[PBE] LiCuBr2, sheet: electron affinity = 3.2 eV